Simulation summary

1. Cl_Ti in TiSi₂(131) (C54 phase, Si/Ti termination, site depth 2.8 Å), off-site relaxation of Cl, indices for a cell with a < b < c: rev-vdW-DF2 (remark: metastable, as a structure with a displaced host atom lies over 1 eV lower) height of Cl above the clean surface's top atoms -1.88 Å, displacement of Cl from the lattice site 1.00 Å, distance from Cl to the nearest Si 2.38 Å, distance from Cl to the nearest Ti 2.39 Å, Bader charge of Cl -0.77 e, largest displacement of a host atom 1.16 Å